## bare NiSi(010), in the setting Pnma, whose b is the shortest axis, B atom (in BF2; bonded to 2 F, and to Si of the surface) of reacted BF3 (split into BF2 (on Si) and F (on Si)), coverage 0.89 per nm²
PBEsol ΔSCF on r²SCAN+rVV10 geometries results
remark: its lab check passed, but had no case like this; the thin slab distorts; the surface is metastable, as it has a lower form; other products may be lower
core-level B 1s binding energy (from the Fermi level, calibrated to one measured line): 191.78 eV

## α-aluminum trifluoride, Fe incorporated on the Al sublattice
HSE06 hybrid DFT results
remark: less sure for a partly filled d or f shell; the carriers may be the host's own; a charge may not be stable; the host's gap may be too narrow; this method missed its lab check
transition level above valence band (+1/0): 0.96 eV
transition level below conduction band (+1/0): 9.57 eV

## TiBr₄* + AlCl₂* → AlBrCl₂* + TiBr₃* on Al₃Ti(110) (Al termination)
optB88-vdW//rev-vdW-DF2 results
remark: the same calculation in rev-vdW-DF2 missed its lab check; the program warned about an electronic state
activation barrier from the separately adsorbed reactants: 0.24 eV

## the gas-phase dissociative ionization e⁻ + Rh(chd) → Rh⁺ + chd + 2 e⁻, chd: 1,3-cyclohexadiene
ωB97M-V//ωB97X-D3(BJ) results
remark: not checked against measurements; unsure, as CCSD(T) disagrees; an atom's spin-orbit lowering may be too small
thermochemical threshold energy at 0 K: 9.10 eV

## reaction Co(tmeda)Cl2* + SiH3* → Co(tmeda)Cl* + SiH3Cl* on Si-terminated CoSi2(111), tmeda: tetramethylethylenediamine
harmonic transition-state theory on RPBE//rev-vdW-DF2 results
remark: only an estimate, as no saddle converged
log10 of the forward rate constant in s⁻¹ (200 °C, per site at unit coverages): 4.9
log10 of the forward rate constant in s⁻¹ (300 °C, per site at unit coverages): 5.8
log10 of the forward rate constant in s⁻¹ (400 °C, per site at unit coverages): 6.5
log10 of the backward rate constant in s⁻¹ (300 °C, per site at unit coverages): 7.8

## rutile TiO₂–HfO₂ with (001) superlattice ordering, layers alternately 2 and 1 cation planes thick, unstressed P21/c cell, parent rutile coordinate system with a ≤ b
PBEsol on r²SCAN+rVV10 geometries results
remark: not checked against measurements; the rutile cell can't hold a distortion that may lower it; functionals give different space groups
mean Born effective charge of Ti along a: 6.03 e
mean Born effective charge of Ti along b: 6.10 e
mean Born effective charge of Ti along c: 7.15 e
mean Born effective charge of Hf along a: 5.76 e
mean Born effective charge of Hf along b: 5.79 e
mean Born effective charge of Hf along c: 6.86 e

## polar orthorhombic (Pca21) ZrO2 with Al on 6.25% of the cation sites and compensating vacancies on 1.56% of the O sites, (111) film at -1% biaxial strain, one quasi-random Zr30Al2O63 cell, single domain, axis 1 the long one and 3 along the polarization as counted from fluorite
DFT (PBEsol) results
remark: not checked against measurements
elastic constant C44: 64 GPa
elastic constant C55: 20 GPa
elastic constant C66: 78 GPa

## wurtzite-type Al₀.₇₅Sc₀.₂₅N with lanthanum substituted on 8.33% of the cation sites, (0001) film, equibiaxial strain +3%, one SQS realization, cell contents Al₃₂Sc₁₂La₄N₄₈
r²SCAN+rVV10 results
remark: not checked against measurements
longitudinal sound speed along c at open circuit: 8.07 km/s

## gas-phase reaction Zn(vinyl)Cl → ZnHCl + C2H2
ωB97M(2)//PBE0-D3(BJ) results
remark: not checked against measurements
activation enthalpy at 298 K (one step): 257.8 kJ/mol

## zinc-blende boron nitride, Ni interstitial, with 1 × 10²⁰ cm⁻³ of charge-neutral defects
r²SCAN + T-matrix and Boltzmann transport results
remark: this method missed its lab check; rough, as a distortion around the defect is nearly unstable
mean phonon-defect scattering rate (3 THz): 650 ns⁻¹
mean phonon-defect scattering rate (4 THz): 98 ns⁻¹
mean phonon-defect scattering rate (6 THz): 310 ns⁻¹
mean phonon-defect scattering rate (8 THz): 78 ns⁻¹
mean phonon-defect scattering rate (12 THz): 200 ns⁻¹
mean phonon-defect scattering rate (16 THz): 200 ns⁻¹

## non-crystalline In-Ga oxide of metal composition In:Ga = 1:1, Ga atom (bonded to 6 O; 3.94 Å from the defect) at an O vacancy holding one H (charge +1; as H on metal; the missing O was bonded to 3 In and 1 Ga; nearest metals Ga at 1.9 Å, In at 2.2 Å, In at 2.5 Å, In at 2.8 Å and In at 3.2 Å)
r2SCAN meta-GGA results
remark: not checked against measurements; a learned potential made the glass; without the cell's charged background, about 0.2 eV higher per unit of positive charge; with the core hole its sign may differ
initial-state Ga 1s binding-energy shift (relative to its element's mean in the defect-free film): 0.26 eV
initial-state Ga 1s binding-energy shift (relative to the same atom without the defect): -0.02 eV

## reaction GaCl₃(AsH₃)(g) → GaCl₂(AsH₃)(g) + Cl(g)
B2GP-PLYP-D3(BJ)//ωB97X-D3(BJ) results
remark: not checked against measurements
bond dissociation energy at 0 K: 4.33 eV

## one Li atom on free-standing monolayer 1H-WSe2 with a vacancy of one W and all its six Se neighbours
RPBE on r²SCAN+rVV10 geometries results
remark: the same calculation in r2SCAN+rVV10 missed its lab check; the empty opening is metastable
binding energy (at its deepest site, against the free atom, positive if bound): 3.07 eV
energy relative to the free atom (at the transition state for passing through): -2.97 eV
energy relative to an adatom on the pristine sheet (at its deepest site): -2.39 eV
energy relative to an adatom on the pristine sheet (at the transition state for passing through): -2.29 eV

## gas-phase dissociation In(MeCp) → In + MeCp
CCSD(T)//ωB97X-D3(BJ) results
remark: not checked against measurements
bond dissociation energy at 0 K: 3.15 eV

## amorphous 1:2:1 indium-gallium-zinc oxide, O atom (bonded to 3 Ga; 3.73 Å from the defect) at interstitial H (charge -1; as a hydroxyl; nearest metals Ga at 2.3 Å, In at 2.4 Å, Ga at 2.6 Å, Zn at 2.6 Å and In at 2.6 Å)
LAK on r²SCAN geometries results
remark: such values missed their lab check; a learned potential made the glass; metals trap two of the electrons, and in HSE06 such forms are almost never as stable as charge +1; includes a lasting rearrangement of the glass
quadrupole coupling C_Q of ¹⁷O: 4.92 MHz

## CH₃Cl* ⟶ CH₃* + Cl* at the Al-terminated (110) facet of γ-phase TiAl
harmonic transition-state theory on RPBE//rev-vdW-DF2 results
remark: may include the slab's own magnetism; the program warned about an electronic state
log10 of the forward rate constant in s⁻¹ (200 °C): 3.5
log10 of the forward rate constant in s⁻¹ (300 °C): 5.1
log10 of the forward rate constant in s⁻¹ (400 °C): 6.2
log10 of the backward rate constant in s⁻¹ (300 °C, per site at unit coverages): -5.8
log10 of the reaction probability per collision from the gas (300 °C): -10.0